Formula  Space group  System  Functional  Remark  Substitution energy [eV]
titanium tantalum aluminum carbide Ti₃TaAl₂C₂  P3m1, no. 156  Hf_Ti (site 2 of 3), 1 in 12  r²SCAN  -  0.26
scandium platinum iridium germanide Sc₂Pt₃IrGe₄  C222, no. 21  Sn_Ge (site 1 of 3), 1 in 12  DFT-LDA  doubtful: it includes the strain energy of another functional's geometry  0.34
Al2PAs  R3  Ge substituting for P (site 1 of 2), 1 in 8  HSE  doubtful: it includes the strain energy of another functional's geometry  2.02
Cs₂MoOBr₅  I4mm, no. 107  N_O, 1 in 4  r²SCAN  -  3.28
Ba5V5O14  P-3m1  Zr substituting for V (site 2 of 3), 1 in 5  DFT-LDA  doubtful: it includes the strain energy of another functional's geometry  -1.59
scandium cadmium indium oxide ScCd₃InO₆  R3m, no. 160  Pb_In, 1 in 4  r²SCAN  -  1.91
Sn₃O₄ (tritin tetroxide)  P2₁/c, no. 14  Cd_Sn (6-fold site), 1 in 12  r²SCAN  doubtful: it includes the strain energy of another functional's geometry  3.62
intermetallic Zr₅Pb₃  P6₃/mcm, no. 193  Sn_Pb, 1 in 12  MACE-MPA-0 (machine-learned potential)  -  -0.83
PdAu  C2/m  Zn substituting for Au, 1 in 18  r2SCAN+SOC  -  -1.03
Sr₂Ca₂SbBiO  I4mm, no. 107  P_Bi, 1 in 5  GGA-PBEsol  -  -0.29
intermetallic IrIn₃  P4₂/mnm, no. 136  Ag_In (8-fold site), 1 in 24  GGA-PBEsol  -  0.12
1T-TiSe2  P-3m1  Mn substituting for Ti, 1 in 9  HSE  doubtful: it includes the strain energy of another functional's geometry  2.49
iron arsenide FeAs₄  C2/m, no. 12  Se_As (next to 3 As and 1 Fe), 1 in 24  GGA-PBEsol  -  0.43
intermetallic CrPtPd₆  P4/mmm, no. 123  Au_Pt, 1 in 4  r²SCAN  -  -0.12
CaSnO₃ (calcium stannate)  R3̄, no. 148  Lu_Ca, 1 in 8  SevenNet-l3i5 (machine-learned potential)  -  -1.02
yttrium bismuth oxide Y₂BiO₂  I4/mmm, no. 139  Sn_Bi, 1 in 5  vdW-DF3-opt2  doubtful: it includes the strain energy of another functional's geometry  0.51
Zr2PdAu  P4/mmm  Cu substituting for Au, 1 in 8  r2SCAN+SOC  -  1.05
stannite Cu₂ZnSiTe₄  -  Ag_Zn, 1 in 4  GGA-PBEsol  -  0.62
calcium gallium oxide CaGa₄O₇  C2/c, no. 15  Zn_Ga (site 2 of 2), 1 in 8  HSE  doubtful: it includes the strain energy of another functional's geometry  4.00
Ni3Ti-type TiPt₃  -  Mg_Ti (site 2 of 2), 1 in 12  TM  doubtful: it includes the strain energy of another functional's geometry  0.50
K3NaCu2P2  Pm  Ba substituting for K (site 2 of 3), 1 in 12  PET-MAD-S 1.6 (machine-learned potential)  -  -0.73
intermetallic Pt₅Sn₂  P4/mmm, no. 123  Pd_Pt (12-fold site), 1 in 20  SevenNet-0 (machine-learned potential)  -  -0.32
Bi₂STeCl₂  P3m1, no. 156  O_Cl (site 1 of 2), 1 in 8  rVV10  -  0.90
Mg4Ta3TiN8  R-3m  O substituting for N (next to 3 Mg, 2 Ta and 1 Ti), 1 in 16  GGA-PBEsol  -  -1.99